We ran r2SCAN+rVV10 on the (100) face of YbNi₂P₂ (I4/mmm) (film 9.6 angstroms in thickness) and found that its specific surface energy is 1.84 J/m².
When the (110) face of L10 TaIr (film 6.0 angstroms in thickness) is calculated with mBEEF (remark: doubtful: it includes the strain energy of another functional's geometry), the specific surface energy is 3.16 J/m².
When the (001) face of MnB (manganese monoboride) (Cmcm) (film 4.4 angstroms in thickness) is calculated with PBEsol, the specific surface energy is 3.57 J/m².
When the (100) face of WPt₅ (Cmmm) (film 5.8 angstroms in thickness) is calculated with r2SCAN+SOC (remark: doubtful: it includes the strain energy of another functional's geometry), the specific surface energy is 2.36 J/m².